{"compound": "γ-Ca₂GeO₄", "method": "r2SCAN", "electron effective mass [m₀]": 0.48}
{"compound": "Ba₂CuAu₆Ge", "space_group": "R-3m", "method": "r2SCAN", "unscreened intraband plasma energy [eV]": 4.16, "lowest principal unscreened plasma frequency [eV]": 3.28, "lowest plasmon energy ħω_pl [eV]": 9.54, "Q_LSP (−ε′/ε″) at 633 nm": 0.26, "solar absorptance αs (opaque) [%]": 42, "visible transmittance T_vis at a film thickness of 10 nm [%]": 34}
{"compound": "CaRh₆Ge₃Sb", "space_group": "P-6m2", "method": "r2SCAN", "magnitude of the Ge quadrupole coupling constant [MHz]": 37.3, "highest nuclear quadrupole resonance frequency of germanium [MHz]": 6.06, "Sb-site Vzz [×10²¹ V/m²]": 4.58, "asymmetry parameter of the electric field gradient at Sb": 0.00, "magnitude of the Sb quadrupole coupling constant [MHz]": 60.2, "highest nuclear quadrupole resonance frequency of antimony [MHz]": 18.0}
{"compound": "K₃InNp₂O₉", "space_group": "P-3m1", "method": "r2SCAN+U", "number of 6d electrons per neptunium atom in filled states": 1.7, "occupied Np 6d band center relative to the valence band maximum [eV]": -3.02, "number of 5f electrons per neptunium atom in filled states": 3.5, "occupied Np 5f band center relative to the valence band maximum [eV]": -1.46, "number of 2p electrons per oxygen atom in filled states": 4.7, "occupied O 2p band center relative to the valence band maximum [eV]": -1.91}
{"compound": "Mg₅PtZn₄", "space_group": "P4/mmm", "method": "r2SCAN", "average Bader volume of Mg [Å³]": 6.1, "average Bader volume of Pt [Å³]": 29.3, "average Bader volume of Zn [Å³]": 27.4}
{"compound": "CaNi₂O₄", "space_group": "Pbcm", "method": "r2SCAN+U", "E_hull [meV atom⁻¹]": 29, "ρ [g/cc]": 5.20}
{"compound": "Y3Ni8Cu", "space_group": "R3m", "method": "r2SCAN", "formation energy from the elements [eV atom⁻¹]": -0.31}
{"compound": "InMo₃S₃", "space_group": "P6₃/m", "method": "HSE06", "computed bandgap [eV]": 0.00}
{"compound": "Al₂Si₄O₁₀(O₂)", "space_group": "P-1", "method": "r2SCAN+rVV10 shifted to the HSE06 gap", "direct absorption edge (α = 1 μm⁻¹) [eV]": 6.98, "computed optical absorption onset relative to Eg [eV]": 1.27, "direct absorption edge (α = 10 μm⁻¹) [eV]": 9.49, "direct contribution to the absorption coefficient at 589 nm [per μm]": 0.00, "limiting efficiency of a 0.5-micrometre-thick solar cell based on the direct absorption spectrum [%]": 0.0}
{"compound": "TaNbB₂", "space_group": "Amm2", "method": "r2SCAN", "λ_dip (reflectance) [nm]": 400, "reflectance R(λ_dip) [%]": 41}
{"compound": "Y3Zn9In2", "space_group": "Immm", "method": "r2SCAN", "elastic stiffness C44 [GPa]": 60.9, "elastic stiffness C55 [GPa]": 46.5, "elastic stiffness C66 [GPa]": 62.8}
{"compound": "Co₂VTe₃", "space_group": "P2₁/m", "method": "r2SCAN+rVV10", "number of 3d electrons per cobalt atom in filled states": 7.9, "DOS-weighted average of E − EF over occupied Co 3d states [eV]": -2.22, "number of 3d electrons per vanadium atom in filled states": 3.9, "DOS-weighted average of E − EF over occupied V 3d states [eV]": -2.19, "number of 5s electrons per tellurium atom in filled states": 1.8, "DOS-weighted average of E − EF over occupied Te 5s states [eV]": -11.81}